Compound; System; Method; Remark; Result
single-silanol-terminated (101) surface of α-cristobalite SiO2 with a hydroxyl density of 4.9 nm⁻²; "etch step (*CH2)(*O)2SiF + HCl(g) → (*CH2)(*O)SiClF + *OH (HCl breaking the Si-O back bond; CH2 in place of one of the site's O neighbours), 1.63 nm² surface cell"; transition-state theory on HSE06-D3(BJ)//r²SCAN+rVV10 with a CCSD(T) cluster correction; r2SCAN+rVV10 missed its lab check on barriers; "log10 of the rate of crossing the barrier in s⁻¹ (from the gas at 1 Torr, per free site, 25 °C) -22.1; log10 of the rate of crossing the barrier in s⁻¹ (from the gas at 1 Torr, per free site, 250 °C) -11.6; log10 of the rate of crossing the barrier in s⁻¹ (from the gas at 1 Torr, per free site, 600 °C) -6.0; log10 of the rate constant of crossing the barrier in s⁻¹ (from the adsorbed state, 25 °C) -17.4; log10 of the rate constant of crossing the barrier in s⁻¹ (from the adsorbed state, 250 °C) -4.7; log10 of the rate constant of crossing the barrier in s⁻¹ (from the adsorbed state, 600 °C) 2.0"
Si(111), with one H on each top Si atom; "etch step (*Si)SiF3 + HF(g) → *SiH + SiF4(g) (HF breaking the last Si-Si back bond; once the site has reacted with 2 HF), 1.15 nm² cell"; transition-state theory on ωB97M-V//r²SCAN+rVV10; r2SCAN+rVV10 missed its lab check on barriers; "log10 of the rate of crossing the barrier in s⁻¹ (from the gas at 1 Torr, per free site, 25 °C) -22.1; log10 of the rate of crossing the barrier in s⁻¹ (from the gas at 1 Torr, per free site, 250 °C) -11.6; log10 of the rate of crossing the barrier in s⁻¹ (from the gas at 1 Torr, per free site, 600 °C) -5.8; log10 of the rate constant of crossing the barrier in s⁻¹ (from the adsorbed state, 25 °C) -16.2; log10 of the rate constant of crossing the barrier in s⁻¹ (from the adsorbed state, 250 °C) -4.4"
Si0.5Ge0.5(100)-(2×1):H (one H per dimer atom); etch step (*GeH)(*Si)2SiH + HF(g) → (*Si)2SiHF + *GeH2 (HF breaking the Si-Ge dimer bond), attack on the 2.46 Å bond of Si, initial distances to H, Si, Si and Ge of 1.49, 2.35, 2.36 and 2.46 Å respectively, 1.22 nm² slab cell; transition-state theory on HSE06-D3(BJ)//r²SCAN+rVV10; "r2SCAN+rVV10 missed its lab check on barriers; one random arrangement of the alloy"; "log10 of the rate of crossing the barrier in s⁻¹ (from the gas at 1 Torr, per free site, 25 °C) -18.7; log10 of the rate of crossing the barrier in s⁻¹ (from the gas at 1 Torr, per free site, 250 °C) -9.2; log10 of the rate of crossing the barrier in s⁻¹ (from the gas at 1 Torr, per free site, 600 °C) -4.0; log10 of the rate constant of crossing the barrier in s⁻¹ (from the adsorbed state, 25 °C) -11.9"
α-AlF3(01-12) with one added AlF3 unit; ligand transfer F* + SiHCl(CH3)2 → H* + SiFCl(CH3)2, which hands H to the added Al atom (originally bonded to 5 F), 1.92 nm² cell; transition-state theory on rev-vdW-DF2//r²SCAN+rVV10; "r2SCAN+rVV10 missed its lab check on barriers; a lower path may exist; the barrier may be largely the molecule's release from another site"; "log10 of the rate of crossing the barrier in s⁻¹ (from the gas at 1 Torr, per free site, 150 °C) -12.2; log10 of the rate of crossing the barrier in s⁻¹ (from the gas at 1 Torr, per free site, 250 °C) -9.8; log10 of the rate of crossing the barrier in s⁻¹ (from the gas at 1 Torr, per free site, 350 °C) -8.2; log10 of the rate constant of crossing the barrier in s⁻¹ (from the adsorbed state, 150 °C) -9.8; log10 of the rate constant of crossing the barrier in s⁻¹ (from the adsorbed state, 250 °C) -5.6; log10 of the rate constant of crossing the barrier in s⁻¹ (from the adsorbed state, 350 °C) -2.7"
hydrogen-passivated Ge(100)-2×1 surface with one hydrogen atom on each dimer atom; etch step (*Ge)2(*GeH)GeF + H2O(g) → (*Ge)(*GeH)GeF(OH) + *GeH (H2O breaking the Ge-Ge back bond), 1.28 nm² surface cell; transition-state theory on HSE06-D3(BJ)//r²SCAN+rVV10 with a ωB97M-V cluster correction; r2SCAN+rVV10 missed its lab check on barriers; "log10 of the rate of crossing the barrier in s⁻¹ (from the gas at 1 Torr, per free site, 25 °C) -19.9; log10 of the rate of crossing the barrier in s⁻¹ (from the gas at 1 Torr, per free site, 250 °C) -10.4; log10 of the rate of crossing the barrier in s⁻¹ (from the gas at 1 Torr, per free site, 600 °C) -5.2; log10 of the rate constant of crossing the barrier in s⁻¹ (from the adsorbed state, 25 °C) -17.2; log10 of the rate constant of crossing the barrier in s⁻¹ (from the adsorbed state, 250 °C) -5.1; log10 of the rate constant of crossing the barrier in s⁻¹ (from the adsorbed state, 600 °C) 1.3"
β-Si3N4(0001) with respective NH2 and NH surface densities of 6.0 and 6.0 nm⁻²; "reaction N-SiH2(NEt2)* + N → N-SiH(NEt2)* + NH (hydrogen abstraction by a radical; following N-H* + SiH2(NEt2)2 → N-SiH2(NEt2)* + HNEt2; the grafted Si is bonded to one NH of the surface), 1.50 nm² supercell"; transition-state theory on RPBE//r²SCAN+rVV10; "not checked against measurements; the products lie above the transition state"; "log10 of the rate of crossing the barrier in s⁻¹ (from the gas at 1 Torr, per free site, 100 °C) 3.7; log10 of the rate of crossing the barrier in s⁻¹ (from the gas at 1 Torr, per free site, 200 °C) 4.0; log10 of the rate of crossing the barrier in s⁻¹ (from the gas at 1 Torr, per free site, 300 °C) 4.2; log10 of the rate of crossing the barrier in s⁻¹ (from the gas at 1 Torr, per free site, 400 °C) 4.3"
4H-SiC(000-1) that is otherwise covered with H; "reaction H2(g) + Cl* → H* + HCl(g) (exchange with a surface group; the two bonds swap partners) at a surface C atom, H* on an C next to the site, 0.98 nm² cell"; transition-state theory on RPBE//r²SCAN+rVV10; not checked against measurements; "log10 of the rate of crossing the barrier in s⁻¹ (from the gas at 1 Torr, per free site, 1100 °C) -3.9; log10 of the rate of crossing the barrier in s⁻¹ (from the gas at 1 Torr, per free site, 1350 °C) -2.3; log10 of the rate of crossing the barrier in s⁻¹ (from the gas at 1 Torr, per free site, 1600 °C) -1.2"
fluorinated α-Al2O3(0001), with 15.3 F per nm²; ligand transfer F* + AlCl3 → Cl* + AlFCl2, which hands Cl to a top Al atom (originally bonded to 3 O and 3 F), 1.37 nm² cell; transition-state theory on ωB97M-V//r²SCAN+rVV10; "r2SCAN+rVV10 missed its lab check on barriers; a surface atom is also pulled from its site; the products lie above the transition state"; "log10 of the rate of crossing the barrier in s⁻¹ (from the gas at 1 Torr, per free site, 150 °C) -12.4; log10 of the rate of crossing the barrier in s⁻¹ (from the gas at 1 Torr, per free site, 250 °C) -9.8; log10 of the rate of crossing the barrier in s⁻¹ (from the gas at 1 Torr, per free site, 350 °C) -7.9; log10 of the rate constant of crossing the barrier in s⁻¹ (from the adsorbed state, 150 °C) -5.8; log10 of the rate constant of crossing the barrier in s⁻¹ (from the adsorbed state, 250 °C) -2.3; log10 of the rate constant of crossing the barrier in s⁻¹ (from the adsorbed state, 350 °C) 0.0"